{"formula": "tetragonal Ca₄AsS₂Cl", "sg": "I4/mmm", "xc": "WC", "ΘD (elastic) [K]": 395.4}
{"formula": "Y3Sc2SiTe5", "sg": "C2/m", "case": "+1.6% biaxial strain in the (010) plane, other dimensions held", "xc": "PET-OMat-S (machine-learned potential)", "elastic strain energy [meV per atom]": 5.372, "average in-plane stress (tensile positive) [GPa]": 1.747}
{"formula": "PbSn5Se6", "sg": "C2/m", "xc": "MACE-MPA-0 (machine-learned potential)", "G_Hill [GPa]": 19.73, "Hill Young's modulus EH [GPa]": 51.83, "ν (Hill average)": 0.313, "polycrystalline P-wave velocity [km/s]": 3.397, "isotropic aggregate VS [km/s]": 1.772, "ΘD (elastic) [K]": 194.2}
{"formula": "CsPbBr3", "sg": "P4/mbm", "case": "+2.4% biaxial strain in the (001) plane, other dimensions held", "xc": "PET-MAD-S 1.6 (machine-learned potential)", "elastic strain energy [meV per atom]": 6.141, "average in-plane stress (tensile positive) [GPa]": 0.916}
{"formula": "triclinic Co₃RuNi₄Si₄", "sg": "P1̄", "xc": "SevenNet-l3i5 (machine-learned potential)", "remark": "doubtful: it relaxed to a cell whose proportions differ from the given one's by over 8%", "volume [A^3/atom]": 11}
{"formula": "CdCrRh4Ga2", "sg": "P4/mmm", "xc": "PBEsol", "volume [A^3/atom]": 14}
{"formula": "orthorhombic La₄PdAg₃", "sg": "Pmm2", "case": "-0.75% equibiaxial strain in (001)", "xc": "SevenNet-l3i5 (machine-learned potential)", "volume [A^3/atom]": 28}
{"formula": "trigonal CsKGe₂As₂", "sg": "P3m1", "xc": "rSCAN", "heat of formation [eV atom⁻¹]": -0.3}
{"formula": "hexagonal VMoP₂", "sg": "P6₃/mmc", "xc": "r2SCAN", "elastic tensor component C33 [GPa]": 444.9, "elastic tensor component C44 [GPa]": 207.7, "ν (Hill average)": 0.217, "polycrystalline P-wave velocity [km/s]": 7.910, "isotropic aggregate VS [km/s]": 4.756, "ΘD (elastic) [K]": 652.5}
{"formula": "hexagonal AgAl₃", "sg": "P6₃/mmc", "xc": "HSE06", "remark": "doubtful: it includes the strain energy of another functional's geometry", "heat of formation [eV atom⁻¹]": 0.2}
{"formula": "rhombohedral Se", "sg": "R3̄m", "case": "at 1.5 gigapascals", "xc": "HSE06+D3(BJ)", "theoretical electronic band gap [eV]": 0.0, "lab value": "Se (hexagonal tellurium structure) at ambient pressure: band gap = 1.8 eV (298 K)"}
{"formula": "trigonal In₄Bi", "sg": "P3̄m1", "xc": "PBEsol", "heat of formation [eV atom⁻¹]": 0.0}